Computed values

formula & space group & case & theory & remark & result \\
\hline
bismuth scandate/calcium stannate interface, (001) orientation, at the in-plane lattice constant of Sr0.5Pb0.5TiO3 & - & - & a dielectric-dependent hybrid + spin-orbit coupling & - & valence-band offset (BiScO3 minus CaSnO3) 1.70 eV; theoretical band gap E_g of BiScO3 3.62 eV; theoretical band gap E_g of CaSnO3 5.13 eV \\
hexagonal ZrNi3 (10-10) with a rutile iridium oxide (100) overlayer, fit 3 & - & - & r2SCAN+rVV10 & - & interface separation energy 4.43 J m-2; minimum distance across the interface d_min 1.86 angstrom; contact potential 2.20 eV \\
InGaAs (12.5% In)/InAlAs (12.5% In) interface, (001) orientation, at the in-plane lattice constant of In0.125Ga0.875As & - & - & HSE06 + spin-orbit coupling & - & conduction-band offset (In0.125Al0.875As minus In0.125Ga0.875As) 0.437 eV; valence-band offset (In0.125Ga0.875As minus In0.125Al0.875As) 0.462 eV; theoretical band gap E_g of In0.125Ga0.875As 1.05 eV; theoretical band gap E_g of In0.125Al0.875As 1.95 eV \\
Fm-3m Al(100) on I41/amd HfSiO4(101), fit 3 & - & - & r2SCAN+rVV10 with HSE06 band edges & this method failed a lab check: a barrier's change between two metals on one substrate & n-type barrier height 2.97 eV; p-type barrier height 4.32 eV \\
Co2Si on BeTe(110) & - & - & r2SCAN with HSE06 band edges & this method failed a lab check: a barrier's change between two contacts on one III–V crystal; this method failed a lab check: a barrier's change between two nitrides or other such compounds on Si or Ge & n-type barrier height 1.60 eV; p-type barrier height 0.809 eV \\
titanium dioxide (112) [I41/amd] with a hexagonal zinc oxide (11-20) overlayer & - & - & r2SCAN+rVV10 & - & interface separation energy 1.57 J m-2; minimum distance across the interface d_min 1.90 angstrom; potential step due to the interface dipole -1.26 eV \\
I4/m Ta4N5(001) on Ia-3 Sc2O3(100) & - & - & r2SCAN+rVV10 & this method failed a lab check: work of separation & interface separation energy 1.94 J m-2 \\
cubic indium phosphide (110) with an antifluorite sodium telluride (110) overlayer & - & - & r2SCAN+rVV10 & - & interface separation energy 0.493 J m-2; minimum distance across the interface d_min 2.80 angstrom; potential step due to the interface dipole -1.12 eV \\
Nb2CS2/1L antimony telluride & - & - & r2SCAN+rVV10 with HSE06 band edges & this method failed a lab check: a barrier's change between two contacts, against spectra & n-type barrier height 0.543 eV; p-type barrier height 0.191 eV \\
La3Ti4O12 & Im-3 & - & r2SCAN & - & shear modulus 106 GPa; tensile modulus 269 GPa \\
InGaAs (68.75% In)/Al0.9375Ga0.0625As0.375Sb0.625 interface, (001) orientation, at the in-plane lattice constant of In0.75Al0.25As & - & - & HSE06 + spin-orbit coupling & - & conduction-band offset (Al0.9375Ga0.0625As0.375Sb0.625 minus In0.6875Ga0.3125As) 1.11 eV; valence-band offset (In0.6875Ga0.3125As minus Al0.9375Ga0.0625As0.375Sb0.625) -0.0474 eV; theoretical band gap E_g of In0.6875Ga0.3125As 0.405 eV; theoretical band gap E_g of Al0.9375Ga0.0625As0.375Sb0.625 1.47 eV \\
cubic lithium antimonide (111) with a hexagonal zirconium diboride (0001) overlayer, fit 3 & - & - & r2SCAN+rVV10 & - & minimum distance across the interface d_min 2.24 angstrom; potential step due to the interface dipole 3.25 eV \\
Ca4PbTi3O12 & P21/c & - & PBEsol & - & formation enthalpy -2.87 eV/atom \\
cubic barium fluoride (110)/cubic cesium bromide (110) heterojunction & - & - & r2SCAN+rVV10 with HSE06 band edges & - & valence-band offset (BaF2 minus CsBr) -2.78 eV; conduction-band offset (BaF2 minus CsBr) 0.493 eV \\
Fe5Co4Al & P4/mmm & compare: mixture & RPBE & - & GGA-RPBE energy gap 0.00 eV \\
orthorhombic Pd3Te2 (010)/tetragonal zirconia (001) contact & - & - & r2SCAN+rVV10 with HSE06 band edges & this method failed a lab check: a barrier's change between two metals on one substrate & n-type barrier height 1.44 eV; p-type barrier height 4.25 eV \\
InGaAs (31.25% In)/Al0.625Ga0.375As0.4375Sb0.5625 interface, (001) orientation, at the in-plane lattice constant of In0.375Al0.625As & - & - & HSE06 + spin-orbit coupling & - & conduction-band offset (Al0.625Ga0.375As0.4375Sb0.5625 minus In0.3125Ga0.6875As) 0.906 eV; valence-band offset (In0.3125Ga0.6875As minus Al0.625Ga0.375As0.4375Sb0.5625) -0.249 eV; theoretical band gap E_g of In0.3125Ga0.6875As 0.719 eV; theoretical band gap E_g of Al0.625Ga0.375As0.4375Sb0.5625 1.38 eV \\
P63mc ZnO(10-10) on R-3c Ga2O3(10-11), fit 3 & - & - & r2SCAN+rVV10 with HSE06 band edges & - & valence-band offset (ZnO minus Ga2O3) 0.674 eV; conduction-band offset (ZnO minus Ga2O3) -1.44 eV \\
cubic barium oxide (100)/orthorhombic RbO (011) heterojunction & - & - & r2SCAN+rVV10 with HSE06 band edges & - & valence-band offset (BaO minus RbO) -0.411 eV; conduction-band offset (BaO minus RbO) -0.683 eV \\
cubic zinc gallate (110)/silicon carbide (110) [F-43m] heterojunction & - & - & r2SCAN+rVV10 with HSE06 band edges & - & valence-band offset (ZnGa2O4 minus SiC) -1.67 eV; conduction-band offset (ZnGa2O4 minus SiC) 0.529 eV \\
orthorhombic cobalt digermanide (110) with a hexagonal strontium (10-11) overlayer & - & - & r2SCAN+rVV10 & - & interface separation energy 2.15 J m-2; minimum distance across the interface d_min 2.99 angstrom; contact potential -2.12 eV \\
tetragonal tin dioxide (101) with an orthorhombic FeAl3Si2 (100) overlayer & - & - & r2SCAN+rVV10 & this method failed a lab check: work of separation & interface separation energy 2.69 J m-2 \\
tetragonal zirconia (001)/cubic copper tantalum sulfide (100) heterojunction & - & - & r2SCAN+rVV10 with HSE06 band edges & - & valence-band offset (ZrO2 minus Cu3TaS4) -3.73 eV; conduction-band offset (ZrO2 minus Cu3TaS4) -0.880 eV \\
YNiAl & P-62m & partner: Mg(0001) & PBEsol & - & PBEsol work of adhesion W_ad of the interface with Mg(0001) 1.86 J m-2 \\
Fm-3m SrF2(110) on F-43m TiNiSn(110) & - & - & r2SCAN+rVV10 with HSE06 band edges & - & valence-band offset (SrF2 minus TiNiSn) -5.52 eV; conduction-band offset (SrF2 minus TiNiSn) 2.95 eV \\
cubic dysprosium dihydride (111)/hexagonal boron nitride (0001) contact & - & - & r2SCAN+rVV10 with HSE06 band edges & this method failed a lab check: a barrier's change between two metals on one substrate; 4f levels left out & n-type barrier height 1.35 eV; p-type barrier height 4.17 eV \\
orthorhombic bismuth metasilicate (110)/orthorhombic Bi2GeO5 (110) heterojunction & - & - & r2SCAN+rVV10 with HSE06 band edges & - & valence-band offset (Bi2SiO5 minus Bi2GeO5) -0.0725 eV; conduction-band offset (Bi2SiO5 minus Bi2GeO5) 0.133 eV \\
orthorhombic zinc orthostannate (001) [spinel (100)] with a monoclinic zirconium tritelluride (001) overlayer & - & - & r2SCAN+rVV10 & - & minimum distance across the interface d_min 2.80 angstrom; potential step due to the interface dipole -0.474 eV \\
cubic TbHg (110)/hexagonal zinc oxide (11-20) contact & - & - & r2SCAN+rVV10 with HSE06 band edges & this method failed a lab check: a barrier's change between two metals on one substrate; 4f levels left out & n-type barrier height -0.0700 eV; p-type barrier height 2.59 eV \\
Fm-3m CaO(100) on R-3m RbTmO2(10-11), fit 2 & - & - & r2SCAN+rVV10 & - & interface separation energy 0.377 J m-2; minimum distance across the interface d_min 2.48 angstrom; potential step due to the interface dipole 2.44 eV \\
CuSn on amorphous HfO2 & - & - & r2SCAN & a learned potential made the glass & workfunction of the detached gate metal 4.30 eV; work of separation W_sep without relaxation 0.366 J m-2 \\
β-PbF2 (111)/cubic cadmium selenide (111)A heterojunction, fit 4 & - & - & r2SCAN+rVV10 with HSE06 band edges & - & valence-band offset (PbF2 minus CdSe) -2.17 eV; conduction-band offset (PbF2 minus CdSe) 1.87 eV \\